We ran DFT-r2SCAN on AcAm3N4 in Cmmm and found that its J_s is 1.56 T and its Fermi-level spin polarization is 100 %. When Rh6Zn5Ge in Cmmm is calculated with DFT-r2SCAN, the average volume per atom is 13.3 A^3/atom. When Sr2Ca2Ni3C5 in C2/m is calculated with DFT-r2SCAN, the ⟨ε_2^inter⟩ (800–2500 nm) is 12. When V2Mo3Al in C2/m is calculated with DFT-r2SCAN, the ⟨ε_2^inter⟩ (800–2500 nm) is 60. When Sr3Al2 in Cmmm is calculated with DFT-r2SCAN, the DOS at E_F is 0.91 per eV per atom. When AgSb2S4 in C2/c is calculated with DFT-r2SCAN, the mean Ag Bader volume is 22.8 Å^3, the mean Sb Bader volume is 19.4 Å^3 and the mean S Bader volume is 27.3 Å^3. When Au7Sb3 in Immm is calculated with DFT-r2SCAN, the C11 is 127 GPa, the C12 is 56.9 GPa, the C13 is 116 GPa, the C22 is 197 GPa, the C23 is 59.1 GPa and the C33 is 124 GPa. When La2Co4AlGe3 in P-4m2 is calculated with DFT-r2SCAN, the ρλ along the worst axis is 38.0 ×10⁻¹⁶ Ω m².